First-principles data

Within r2SCAN shifted to the HSE06 gap, Tl2PbP2O7 (R32) is found to have a refractive index at long wavelengths of 1.93, an electronic permittivity of 3.72, a refractive index at 589 nm of 1.98, a birefringence at long wavelengths of 0.081, a birefringence at 589 nm of 0.095 and a Abbe number of 25.
ordered NbTe0.5S1.5 (Pm) was studied in r2SCAN+rVV10, where its computed least direct gap equals 0.25 eV and its computed band gap with spin-orbit coupling equals 0.15 eV.